DFT results

| formula | case | functional | remark | result |
|---|---|---|---|---|
| the reaction AlH3(N(CH3)3)* → AlH2(N(CH3)3)* + H* on Al/Ni-terminated NiAl(110) precovered with 22.4 Ni per nm² | 0.94 nm² cell | optB88-vdW//rev-vdW-DF2 | the same calculation in rev-vdW-DF2 missed its lab check on clean surfaces' barriers | transition-state energy relative to the gas-phase reactant -2.96 eV; ΔΔE_TS (covered − clean, each vs. gas phase) -1.25 eV |
| amorphous Si2N2O with 1.7 NH2, 3.4 OH and 3.4 NH per nm² | reaction Mo(CO)6 → Mo(CO)5* + CO, 1.18 nm² cell | HSE06-D3(BJ)//r2SCAN+rVV10 | r2SCAN+rVV10 missed its lab check on barriers; its edge-sharing tetrahedra may be unusually reactive; one patch of a glass that a learned potential made; the slab has a lower form | activation barrier from the adsorbed state 1.22 eV; transition-state energy referenced to the reactants at infinite separation 0.52 eV |
| clean Si0.5Ge0.5(001)-2×1 | band of the Si-H stretch of SiH bonded to two Cl and Si (one mode per cell) at the reacting site after the step SiH2Cl2(g) → SiHCl2* + H* (at the two atoms of one dimer (bare Si and bare Si)), slab model with a cell area of 2.5 nm² | r2SCAN+rVV10 | not checked against measurements; this method's intensities are noisy on Si and Ge, and weak ones by twofold or more; the product may have lower forms | IR intensity per cell from the dynamic dipole normal to the surface 0.2 km/mol |
| gaseous InH2(iPr) | name: dihydrido(isopropyl)indium | ωB97M-V//ωB97X-D3(BJ) | not checked against measurements | vertical ionization energy 8.84 eV; adiabatic ionisation potential (AIP) 7.79 eV; vertical electron affinity (VEA) 0.13 eV; adiabatic electron affinity EA_ad 0.50 eV; negative-ion vertical detachment energy 1.14 eV |